{"formula": "Nb₂WCN₂", "sg": "No. 38", "xc": "GGA-PBEsol", "density of states within about 0.2 eV of the Fermi energy [states/eV per atom]": 0.184, "isotropic shear modulus μ (Hill approximation) [GPa]": 231.4, "E_Hill [GPa]": 568.7, "Poisson's ratio ν_H in the Hill approximation": 0.229, "polycrystalline longitudinal elastic wave velocity v_l [km/s]": 7.842, "S-wave velocity of the polycrystalline material [km/s]": 4.651}
{"formula": "BaFeZnF₆ (barium iron zinc fluoride)", "sg": "No. 149", "xc": "PBEsol+DMFT", "largest persistent d-electron local moment in the paramagnet [μ_B]": 3.923, "maximum equal-time d-shell moment [μ_B]": 3.933}
{"formula": "Zr₂InB₂ (zirconium indium boride)", "sg": "No. 65", "xc": "HSE", "density of states within about 0.2 eV of the Fermi energy [states/eV per atom]": 0.259, "isotropic shear modulus μ (Hill approximation) [GPa]": 89.31, "E_Hill [GPa]": 214.7, "Poisson's ratio ν_H in the Hill approximation": 0.202, "polycrystalline longitudinal elastic wave velocity v_l [km/s]": 5.857, "S-wave velocity of the polycrystalline material [km/s]": 3.580}
{"formula": "LaBiAl2O6", "sg": "R3", "case": "+2% biaxial strain in the (0001) plane", "xc": "MACE-MPA-0 (machine-learned potential)", "volume [Å^3/atom]": 11.7}
{"formula": "YWO₄ (yttrium tungsten oxide)", "sg": "No. 65", "xc": "r²SCAN", "remark": "without LO-TO splitting", "top zone-centre optical mode [cm⁻¹]": 817}
{"formula": "TiMoGeC₃", "sg": "No. 156", "xc": "GGA-PBEsol", "volume [Å^3/atom]": 12.5}
{"formula": "Sc₃PtGa₃Si₂ (scandium platinum gallium silicide)", "sg": "No. 189", "xc": "GGA-PBEsol", "remark": "without LO-TO splitting", "top zone-centre optical mode [cm⁻¹]": 327}
{"formula": "HfSTe", "sg": "No. 12", "xc": "vdW-DF2", "density of states within about 0.2 eV of the Fermi energy [states/eV per atom]": 0.121}